First-principles data

At the DFT (r2SCAN) level, Sn on the Pd site (Sn$_{\mathrm{Pd}}$) (site 4 of 4) in Ba$_2$Pd$_7$Hg$_3$O$_{14}$ (C2/m, No. 12) (1 in 7) shows an electronic DOS in a window of about ±0.4 eV centered on the Fermi energy of 0.200 states/eV per atom.
At the r2SCAN+D3(BJ) level, a sheet of SnSSe (Cm) (2 layers) (remark: doubtful) shows an ionisation energy of 6.45 eV.
At the DFT (r2SCAN) level, ZrTi$_2$C$_3$(10-10) (P-3m1, No. 164) (5.5 Å film) shows a calculated band-gap energy of 0.00 eV.
According to r2SCAN+D3(BJ), Cl on the S site (Cl$_{\mathrm{S}}$) (site 2 of 3) in HfSnS$_3$Se (P3m1, No. 156) (1 in 12) (remark: doubtful) has a total spin magnetic moment of the cell of 0.337 μ_B and a highest spin moment of any atom of 0.060 μ_B.
According to DFT (PBEsol), HfNi$_2$GaAs(100) (I4mm, No. 107) (3.8 Å film) has an electronic DOS in a window of about ±0.2 eV centered on the Fermi energy of 0.578 states/eV per atom.
According to DFT (LDA), a thin film exposing the (111) face of LiZn (about 11 Å thick, with Cu for the outermost Li) has an electronic DOS in a window of about ±0.2 eV centered on the Fermi energy of 0.377 states/eV per atom.
At the DFT (LDA) level, Ni on the Ag site (Ni$_{\mathrm{Ag}}$) in Li$_2$AgIn (F-43m, No. 216) (1 in 8) shows an electronic DOS in a window of about ±0.4 eV centered on the Fermi energy of 0.341 states/eV per atom.
At the PBE+D3 level, the (010) surface of SiO2 (Cc) (13.1 Å film) (remark: doubtful: it includes the strain energy of another functional's geometry) shows an E$_{surf}$ of 1.88 J/m2. When SiO2 (amorphous) is measured, the mean surface energy is 0.26 J/m² (296 K, total surface energy, anhydrous, heat of solution).
At the PET-MAD-S 1.6 (machine-learned potential) level, a neutral Ga-on-Ge antisite (site 1 of 2) in GaGe2SbTe5 (P3m1) (36-atom cell, from the pure elements) (remark: doubtful: it includes the strain energy of another functional's geometry) shows a formation energy of -0.38 eV.
According to hybrid DFT (HSE06), Ga$_2$Al$_4$As$_2$PSb$_3$ (Pm, No. 6) has a calculated band-gap energy of 1.15 eV.
According to DFT (PBEsol), ordered K$_{0.5}$Rb$_{1.5}$FCl (Pm, No. 6) (remark: doubtful: it includes the strain energy of another functional's geometry) has a mixing enthalpy with respect to Pma2 Rb$_2$FCl and Pma2 K$_2$FCl of 9.332 meV atom⁻¹.
At the AM05 level, a neutral Ga vacancy in ScGaN2 (P3m1) (36-atom cell) shows a total spin magnetic moment of the cell of 3 μ_B and a highest spin moment of any atom of 0.666 μ_B.
According to MS2, N on the O site (N$_{\mathrm{O}}$) (site 1 of 3) in Mg$_4$CoO$_5$ (R-3m, No. 166) (20% N) has a total spin magnetic moment of the cell of 0.000 μ_B and a highest spin moment of any atom of 0.000 μ_B.
According to EAM (force field), the (311) surface of aluminium (Al) (Fm-3m, No. 225) (6.1 Å film) has an E$_{surf}$ of 1.02 J/m2. In experiments on Al (Fm-3m), the mean surface energy is 1.08 J/m² (solid at melting point).
At the DFT (PBE) level, ordered Hf$_{0.5}$Zr$_{0.5}$O$_2$(100) (Pmmn, No. 59) (5.4 Å film) shows an ionisation energy of 4.63 eV.
According to DFT (PBEsol), the neutral Cd vacancy (V$_{\mathrm{Cd}}$) in wurtzite cadmium(II) oxide (P6$_3$mc, No. 186) (under -1% of biaxial strain in the (0001) plane, 36-atom cell) has an average outward displacement of the defect's nearest neighbors of 0.327 angstrom and a largest atomic shift in the host crystal of 0.925 angstrom.